First-principles data

Pb₃Ge₅ (space group Pm, #6) / PBE / density of states within about 0.4 eV of the Fermi level 0.213 states/eV per atom / shear modulus (Hill average) 20.61 GPa / Young's modulus (Hill average) 52.70 GPa / Poisson's ratio (Hill average) 0.278 / longitudinal speed of sound in a polycrystal 3.197 km/s / transverse speed of sound in a polycrystal 1.772 km/s
ordered Hf₀.₅Zr₀.₅Se₂, atomically thin sheet, +2% biaxial strain in its plane / PET-MAD-S 1.6 (machine-learned potential) (remark: without LO-TO splitting) / highest zone-center phonon frequency 233 cm⁻¹
α2-trititanium aluminide, +1.2% shear strain between [0001] and [1-100] / PET-MAD-S 1.6 (machine-learned potential) / energy relative to the unstrained cell 0.453 meV/atom / shear stress 0.724 GPa
ordered HgS₀.₇₅Te₀.₂₅ (space group I4̄2m, #121), Fmm2 order / LDA / volume 26.8 Å³ per atom
GaInNAs (space group R3m, #160), -1.2% biaxial strain in the (0001) plane / r²SCAN / theoretical band gap 0.00 eV
ordered Cd₀.₂Hg₀.₈Te (space group Imm2, #44) / SevenNet-l3i5 (machine-learned potential) / bulk modulus 34 GPa
InCuF₄ (space group C2/m, #12) / PBE+D3(BJ) (remark: doubtful; without LO-TO splitting) / highest zone-center phonon frequency 420 cm⁻¹
Ti2GaAl (space group Cmmm), +0.75% biaxial strain in the (100) plane / PET-OMat-S (machine-learned potential) / energy relative to the unstrained cell 1.063 meV/atom / mean in-plane stress, positive in tension 1.442 GPa
Y₂EuS₄ (space group I4̄2d, #122) / PBE+U / net magnetic moment 1.00 μB per atom
ZnCdSSe (space group P3m1, #156), +2.4% uniaxial strain along [0001] / LDA / lowest optical phonon at the zone centre (negative if imaginary) 47.23 cm⁻¹
Y2Ga2AlInN6 (space group P1), -1.5% uniaxial strain along [001] / PET-OMAD-S (machine-learned potential) / volume 13.6 Å³ per atom
ilmenite sodium antimonate (space group R3̄, #148) / PET-OMAD-S (machine-learned potential) / lowest optical phonon at the zone centre (negative if imaginary) 145.2 cm⁻¹